r2SCAN+rVV10 gives CoSBr (Pmmn) an effective hole mass m_h* along the direction of largest mass of 7.20 mₑ, a splitting between the top two valence bands at the VBM of 0.39 eV, a smallest splitting between the lowest and next conduction bands near the conduction band minimum of 0.00 eV, a smallest energy separation to the next band among states near the valence band maximum of 0.21 eV and an average in-plane m_e* of 0.49 mₑ.